[HSE06 with spin–orbit coupling] Y2Hf2O5Se2 [I4/mmm], holes: Seebeck coefficient at room temperature and a carrier concentration of 1e+18 cm⁻³ = 466 μV K⁻¹, Seebeck coefficient at room temperature and a carrier concentration of 1e+19 cm⁻³ = 268 μV K⁻¹, Seebeck coefficient at room temperature and a carrier concentration of 1e+20 cm⁻³ = 81 μV K⁻¹, Seebeck coefficient at room temperature and a carrier concentration of 1e+21 cm⁻³ = 15 μV K⁻¹
[DFT (r2SCAN)] Sn₂RuNiNb₂ [I-42d]: average ħω_LO = 34 meV
[r2SCAN+rVV10] In4GeSb2Te [I-42m]: phonon band center = 120 1/cm, Debye temp. (from avg. phonon frequency) = 230 K, largest gap in the vibrational density of states (VDOS) = 30 1/cm, ZPE = 22.3 meV/atom, gravimetric heat capacity at constant volume (298 K) = 0.213 J/g·K
[HSE06 with spin–orbit coupling] GaInSr₂S₅ [Cmc2₁], conduction electrons: Seebeck coefficient at 900 K and a carrier concentration of 1e+18 cm⁻³ = -621 μV K⁻¹, Seebeck coefficient at 900 K and a carrier concentration of 1e+19 cm⁻³ = -424 μV K⁻¹, Seebeck coefficient at 900 K and a carrier concentration of 1e+20 cm⁻³ = -235 μV K⁻¹, Seebeck coefficient at 900 K and a carrier concentration of 1e+21 cm⁻³ = -90 μV K⁻¹
[DFT (r2SCAN)] NaBaP3O9 [P212121]: phonon free energy F_ph(50 K) = 91 meV/atom, phonon free energy F_ph(100 K) = 89 meV/atom, phonon free energy F_ph(200 K) = 79 meV/atom, phonon free energy F_ph(298 K) = 63 meV/atom, phonon free energy F_ph(600 K) = -18 meV/atom, phonon free energy F_ph(1000 K) = -175 meV/atom
[DFT (r2SCAN)] TiNa₂GeO₅ [P4/nmm]: highest polar longitudinal optical phonon frequency = 927 1/cm
[r2SCAN+rVV10] TiBa₄P₄ [P-43n], 300 K: upper cut-off frequency enclosing 50% of the integrated spectral thermal conductivity κ(ω) for 100 nm grains = 29 1/cm, upper cut-off frequency enclosing 90% of the integrated spectral thermal conductivity κ(ω) for 100 nm grains = 56 1/cm
[r2SCAN+rVV10] SnAl₂BaS₆ [C2/c], 600 K: cubic force at classical thermal amplitudes (% of harmonic) = 26, percent of heat-carrying phonon scattering due to four-phonon processes = 13, coherence contribution to lattice thermal conductivity in percent = 24